First-principles data

Compound  Space group  System  Method  Remark  Work function [eV]  experiment
HfN$_{2}$Zr(110) surface  #123  4.6 Å film  GGA-PBE  -  2.76  -
FeSi-type chromium monosilicide(001) surface  -  4.5 Å film  GGA-PBE  doubtful  4.58  CrSi (P213): work function = 3.47 eV (298 K)